Calculated properties

Formula  Case  Functional  Remark  Result
amorphous GaZnO_x (Ga/Zn = 1/5)  O atom (neighbours Zn at 1.88 Å (which has 4 O), Zn at 1.97 Å (4 O), Zn at 2.01 Å (4 O), Zn at 2.06 Å (4 O)), undefected host, quenched structure no. 1, broadening width 1 eV, energies corrected to reproduce the experimental peak in ZnO  LAK with a full core hole on r2SCAN geometries  not checked against measurements; a learned potential made the glass  O K-edge absorption cross section at the 1st of 3 peaks 1.16 Mb; O K-edge XANES peak height (absolute cross section, 2nd of 3 peaks) 0.36 Mb; O K-edge XANES intensity at the top of peak 3 of 3 (as a cross section) 0.42 Mb
non-crystalline In–Ga–Zn oxide with [In]:[Ga]:[Zn] = 2:1:1  O atom (neighbours Ga at 1.89 Å (which has 4 O), Zn at 2.02 Å (4 O), In at 2.27 Å (6 O), In at 2.35 Å (6 O)), undefected host, quenched structure no. 6, broadening width 1 eV, energies corrected to reproduce the experimental peak in ZnO  r2SCAN with half a core hole  not checked against measurements; a learned potential made the glass  O K-edge absorption cross section at the 1st of 2 peaks 0.93 Mb; O K-edge XANES peak height (absolute cross section, 2nd of 2 peaks) 1.17 Mb
amorphous In-Ga-Zn oxide (In:Ga:Zn = 3:2:1)  O atom (of a hydroxyl; neighbours In at 2.12 Å (which has 6 O), In at 2.26 Å (6 O); H at 0.976 Å; 0.98 Å from the defect) at interstitial H (charge +1; as a hydroxyl; nearest metals Ga at 2.5 Å, In at 2.6 Å, In at 2.7 Å, In at 2.8 Å and In at 2.8 Å), 1 eV broadening, energy scale calibrated to ZnO's measured peak  r2SCAN with a full core hole  not checked against measurements; a learned potential made the glass  O K-edge absorption cross section at the 1st of 3 peaks 1.24 Mb; O K-edge XANES peak height (absolute cross section, 2nd of 3 peaks) 1.01 Mb; O K-edge XANES intensity at the top of peak 3 of 3 (as a cross section) 0.40 Mb
amorphous InGaZnO4 of low density (5.24 g/cm³)  O atom (neighbours Ga at 1.93 Å (which has 5 O), Ga at 1.97 Å (4 O), Zn at 2.05 Å (5 O), In at 2.19 Å (5 O)), defect-free, quenched sample 1, 1 eV broadening, energy scale calibrated to ZnO's measured peak  LAK with a full core hole on r2SCAN geometries  not checked against measurements; a learned potential made the glass  O K-edge absorption cross section at the 1st of 2 peaks 0.95 Mb; O K-edge XANES peak height (absolute cross section, 2nd of 2 peaks) 1.44 Mb
amorphous Ga2O3  O atom (neighbours Ga at 1.82 Å (which has 4 O), Ga at 1.86 Å (5 O), Ga at 2.16 Å (5 O)), defect-free, quenched sample 6, rearranged to a lower form, 1 eV broadening, energy scale calibrated to ZnO's measured peak  r2SCAN with half a core hole  not checked against measurements; a learned potential made the glass  O K-edge absorption cross section at the 1st of 2 peaks 0.93 Mb; O K-edge XANES peak height (absolute cross section, 2nd of 2 peaks) 0.94 Mb
non-crystalline In–Ga–Zn oxide with [In]:[Ga]:[Zn] = 2:3:1  O atom (neighbours Zn at 1.92 Å (which has 4 O), Ga at 1.95 Å (4 O), In at 2.19 Å (5 O), In at 2.46 Å (6 O); 2.85 Å from the defect) at an O vacancy (charge 0; the missing O was bonded to 1 In and 2 Ga; nearest metals Ga at 1.6 Å, In at 1.7 Å, Ga at 2.2 Å, Zn at 2.9 Å and In at 3.1 Å), spectrum broadened by 1 eV, photon energies calibrated using the experimental ZnO peak  r2SCAN with half a core hole  not checked against measurements; a learned potential made the glass  O K-edge absorption cross section at the 1st of 3 peaks 1.36 Mb; O K-edge XANES peak height (absolute cross section, 2nd of 3 peaks) 0.98 Mb; O K-edge XANES intensity at the top of peak 3 of 3 (as a cross section) 0.89 Mb
amorphous GaZnO_x (Ga/Zn = 5/1)  O atom (neighbours Ga at 1.80 Å (which has 4 O), Ga at 1.83 Å (4 O), Zn at 2.03 Å (5 O)), undefected host, quenched structure no. 7, broadening width 1 eV, energies corrected to reproduce the experimental peak in ZnO  r2SCAN with half a core hole  not checked against measurements; a learned potential made the glass  O K-edge absorption cross section at the 1st of 2 peaks 0.88 Mb; O K-edge XANES peak height (absolute cross section, 2nd of 2 peaks) 1.06 Mb
amorphous InGaO_x (In/Ga = 1/5)  O atom (neighbours Ga at 1.79 Å (which has 4 O), Ga at 1.93 Å (5 O), In at 2.17 Å (6 O)), lower-energy rearrangement of defect-free quenched sample 3, with a broadening of 1 eV, photon energies calibrated to the peak measured for ZnO  r2SCAN with a full core hole  not checked against measurements; a learned potential made the glass  O K-edge absorption cross section at the 1st of 3 peaks 1.31 Mb; O K-edge XANES peak height (absolute cross section, 2nd of 3 peaks) 0.78 Mb; O K-edge XANES intensity at the top of peak 3 of 3 (as a cross section) 0.70 Mb
amorphous GaZnO_x (Ga/Zn = 1/2)  O atom (neighbours Ga at 1.84 Å (which has 4 O), Zn at 2.03 Å (5 O), Zn at 2.04 Å (5 O), Zn at 2.04 Å (4 O)), undefected host, quenched structure no. 1, broadening width 1 eV, energies corrected to reproduce the experimental peak in ZnO  r2SCAN with a full core hole  not checked against measurements; a learned potential made the glass  O K-edge absorption cross section at the 1st of 2 peaks 1.04 Mb; O K-edge XANES peak height (absolute cross section, 2nd of 2 peaks) 0.61 Mb
amorphous In-Ga-Zn oxide (In:Ga:Zn = 1:2:1)  O atom (neighbours Ga at 1.82 Å (which has 4 O), Ga at 1.88 Å (4 O), Zn at 2.03 Å (5 O); 3.13 Å from the defect) at an O vacancy (charge 0; the missing O was bonded to 2 Ga and 1 Zn; nearest metals Ga at 1.6 Å, Ga at 1.9 Å, Zn at 2.6 Å, Ga at 3.0 Å and Ga at 3.1 Å), 1 eV broadening, energy scale calibrated to ZnO's measured peak  LAK with a full core hole on r2SCAN geometries  not checked against measurements; a learned potential made the glass  O K-edge absorption cross section at the 1st of 2 peaks 0.85 Mb; O K-edge XANES peak height (absolute cross section, 2nd of 2 peaks) 0.90 Mb
amorphous In-Ga-Zn oxide (In:Ga:Zn = 1:3:6)  O atom (neighbours Zn at 1.92 Å (which has 3 O), Zn at 1.96 Å (4 O), Zn at 2.03 Å (3 O), In at 2.35 Å (5 O); 2.66 Å from the defect) at an O vacancy (charge 0; the missing O was bonded to 1 Ga and 3 Zn; nearest metals Zn at 1.4 Å, Ga at 1.6 Å, Zn at 2.4 Å, Zn at 2.6 Å and Zn at 3.3 Å), 1 eV broadening, energy scale calibrated to ZnO's measured peak  r2SCAN with a full core hole  not checked against measurements; a learned potential made the glass; includes a lasting rearrangement of the glass  O K-edge absorption cross section at the 1st of 3 peaks 0.98 Mb; O K-edge XANES peak height (absolute cross section, 2nd of 3 peaks) 0.79 Mb; O K-edge XANES intensity at the top of peak 3 of 3 (as a cross section) 0.48 Mb
amorphous InZnO_x (In/Zn = 1/1)  mean spectrum of 8 random O atoms, undefected host, quenched structure no. 5, broadening width 1 eV, energies corrected to reproduce the experimental peak in ZnO  LAK with a full core hole on r2SCAN geometries  not checked against measurements; a learned potential made the glass  O K-edge absorption cross section at the 1st of 2 peaks 0.95 Mb; O K-edge XANES peak height (absolute cross section, 2nd of 2 peaks) 0.70 Mb
amorphous InGaO_x (In/Ga = 1/2)  O atom (neighbours Ga at 1.82 Å (which has 4 O), In at 2.11 Å (6 O), In at 2.14 Å (6 O); 3.88 Å from the defect) at an O vacancy (charge 0; the missing O was bonded to 1 In and 2 Ga; nearest metals Ga at 1.6 Å, Ga at 1.8 Å, In at 2.2 Å, Ga at 3.2 Å and Ga at 3.5 Å), spectrum broadened by 1 eV, photon energies calibrated using the experimental ZnO peak  r2SCAN with half a core hole  not checked against measurements; a learned potential made the glass  O K-edge absorption cross section at the 1st of 4 peaks 1.18 Mb; O K-edge XANES peak height (absolute cross section, 2nd of 4 peaks) 0.91 Mb; O K-edge XANES intensity at the top of peak 3 of 4 (as a cross section) 0.98 Mb; σ_abs at the 4th of 4 O K-edge maxima 0.61 Mb
amorphous In-Zn oxide (In:Zn = 1:5)  O atom (neighbours Zn at 1.92 Å (which has 4 O), Zn at 1.94 Å (4 O), Zn at 2.04 Å (4 O), Zn at 2.11 Å (5 O)), defect-free, quenched sample 5, 1 eV broadening, energy scale calibrated to ZnO's measured peak  r2SCAN with a full core hole  not checked against measurements; a learned potential made the glass  O K-edge absorption cross section at the 1st of 2 peaks 1.06 Mb; O K-edge XANES peak height (absolute cross section, 2nd of 2 peaks) 0.45 Mb
non-crystalline In–Ga–Zn oxide with [In]:[Ga]:[Zn] = 3:1:1  O atom (of a hydroxyl; neighbours In at 2.10 Å (which has 6 O), In at 2.11 Å (5 O), In at 2.25 Å (6 O); H at 0.991 Å; 0.99 Å from the defect) at interstitial H (charge +1; as a hydroxyl; nearest metals In at 2.3 Å, In at 2.6 Å, In at 2.7 Å, In at 2.9 Å and In at 3.3 Å), spectrum broadened by 1 eV, photon energies calibrated using the experimental ZnO peak  r2SCAN with a full core hole  not checked against measurements; a learned potential made the glass; includes a lasting rearrangement of the glass  O K-edge absorption cross section at the 1st of 4 peaks 1.05 Mb; O K-edge XANES peak height (absolute cross section, 2nd of 4 peaks) 0.91 Mb; O K-edge XANES intensity at the top of peak 3 of 4 (as a cross section) 0.95 Mb; σ_abs at the 4th of 4 O K-edge maxima 0.64 Mb
non-crystalline In–Ga–Zn oxide with [In]:[Ga]:[Zn] = 1:4:1  O atom (neighbours Ga at 1.86 Å (which has 5 O), Ga at 1.86 Å (3 O); 3.15 Å from the defect) at an O vacancy (charge 0; the missing O was bonded to 3 Ga; nearest metals Ga at 1.5 Å, Ga at 1.7 Å, Ga at 2.5 Å, Ga at 3.3 Å and Ga at 3.5 Å), spectrum broadened by 1 eV, photon energies calibrated using the experimental ZnO peak  r2SCAN with a full core hole  not checked against measurements; a learned potential made the glass  O K-edge absorption cross section at the 1st of 5 peaks 1.18 Mb; O K-edge XANES peak height (absolute cross section, 2nd of 5 peaks) 0.81 Mb; O K-edge XANES intensity at the top of peak 3 of 5 (as a cross section) 0.58 Mb; σ_abs at the 4th of 5 O K-edge maxima 0.42 Mb; σ_abs at the 5th of 5 O K-edge maxima 0.41 Mb
amorphous InZnO_x (In/Zn = 2/1)  O atom (neighbours Zn at 2.00 Å (which has 4 O), Zn at 2.01 Å (4 O), In at 2.15 Å (6 O), Zn at 2.20 Å (5 O)), undefected host, quenched structure no. 2, broadening width 1 eV, energies corrected to reproduce the experimental peak in ZnO  LAK with a full core hole on r2SCAN geometries  not checked against measurements; a learned potential made the glass  O K-edge absorption cross section at the 1st of 4 peaks 1.07 Mb; O K-edge XANES peak height (absolute cross section, 2nd of 4 peaks) 0.74 Mb; O K-edge XANES intensity at the top of peak 3 of 4 (as a cross section) 0.50 Mb; σ_abs at the 4th of 4 O K-edge maxima 0.38 Mb
amorphous InZnO_x (In/Zn = 5/1)  O atom (of a hydroxyl; neighbours Zn at 2.06 Å (which has 4 O), In at 2.23 Å (6 O), In at 2.28 Å (5 O); H at 0.982 Å; 0.98 Å from the defect) at interstitial H (charge +1; as a hydroxyl; nearest metals In at 2.4 Å, Zn at 2.5 Å, In at 2.6 Å, Zn at 2.9 Å and In at 3.2 Å), spectrum broadened by 1 eV, photon energies calibrated using the experimental ZnO peak  r2SCAN with half a core hole  not checked against measurements; a learned potential made the glass  O K-edge absorption cross section at the 1st of 2 peaks 1.16 Mb; O K-edge XANES peak height (absolute cross section, 2nd of 2 peaks) 0.59 Mb
amorphous GaZnO_x (Ga/Zn = 1/1)  O atom (neighbours Ga at 1.83 Å (which has 4 O), Ga at 1.84 Å (4 O), Zn at 1.95 Å (4 O), Zn at 2.33 Å (5 O)), undefected host, quenched structure no. 6, broadening width 1 eV, energies corrected to reproduce the experimental peak in ZnO  LAK with a full core hole on r2SCAN geometries  not checked against measurements; a learned potential made the glass  O K-edge absorption cross section at the 1st of 3 peaks 0.92 Mb; O K-edge XANES peak height (absolute cross section, 2nd of 3 peaks) 1.03 Mb; O K-edge XANES intensity at the top of peak 3 of 3 (as a cross section) 0.60 Mb
amorphous InGaO_x (In/Ga = 2/1)  O atom (neighbours Ga at 1.93 Å (which has 5 O), In at 2.12 Å (6 O), In at 2.23 Å (6 O), In at 2.26 Å (6 O)), undefected host, quenched structure no. 3, broadening width 1 eV, energies corrected to reproduce the experimental peak in ZnO  r2SCAN with half a core hole  not checked against measurements; a learned potential made the glass  O K-edge absorption cross section at the 1st of 3 peaks 0.83 Mb; O K-edge XANES peak height (absolute cross section, 2nd of 3 peaks) 1.01 Mb; O K-edge XANES intensity at the top of peak 3 of 3 (as a cross section) 1.29 Mb
amorphous In-Ga-Zn oxide (In:Ga:Zn = 5:1:6)  O atom (neighbours In at 2.11 Å (which has 5 O), In at 2.16 Å (5 O), In at 2.19 Å (6 O), Zn at 2.19 Å (5 O)), defect-free, quenched sample 5, 1 eV broadening, energy scale calibrated to ZnO's measured peak  LAK with a full core hole on r2SCAN geometries  not checked against measurements; a learned potential made the glass  O K-edge absorption cross section at the 1st of 2 peaks 1.30 Mb; O K-edge XANES peak height (absolute cross section, 2nd of 2 peaks) 0.65 Mb
amorphous InZnO_x (In/Zn = 1/2)  O atom (neighbours Zn at 1.91 Å (which has 4 O), In at 2.09 Å (6 O), In at 2.10 Å (6 O)), undefected host, quenched structure no. 5, broadening width 1 eV, energies corrected to reproduce the experimental peak in ZnO  r2SCAN with a full core hole  not checked against measurements; a learned potential made the glass  O K-edge absorption cross section at the 1st of 2 peaks 0.89 Mb; O K-edge XANES peak height (absolute cross section, 2nd of 2 peaks) 0.87 Mb
amorphous In-Ga-Zn oxide (In:Ga:Zn = 10:1:1)  O atom (neighbours In at 2.15 Å (which has 5 O), In at 2.23 Å (5 O), In at 2.29 Å (6 O), In at 2.33 Å (5 O)), defect-free, quenched sample 6, 1 eV broadening, energy scale calibrated to ZnO's measured peak  r2SCAN with half a core hole  not checked against measurements; a learned potential made the glass  O K-edge absorption cross section at the 1st of 2 peaks 1.27 Mb; O K-edge XANES peak height (absolute cross section, 2nd of 2 peaks) 1.09 Mb
amorphous GaZnO_x (Ga/Zn = 2/1)  O atom (neighbours Ga at 1.87 Å (which has 4 O), Ga at 1.87 Å (4 O), Zn at 1.92 Å (4 O); 3.9 Å from the defect) at an O vacancy (charge 0; the missing O was bonded to 3 Ga; nearest metals Ga at 1.4 Å, Ga at 2.2 Å, Ga at 2.8 Å, Zn at 3.3 Å and Ga at 3.3 Å), spectrum broadened by 1 eV, photon energies calibrated using the experimental ZnO peak  r2SCAN with a full core hole  not checked against measurements; a learned potential made the glass  O K-edge absorption cross section at the 1st of 3 peaks 1.26 Mb; O K-edge XANES peak height (absolute cross section, 2nd of 3 peaks) 0.81 Mb; O K-edge XANES intensity at the top of peak 3 of 3 (as a cross section) 0.67 Mb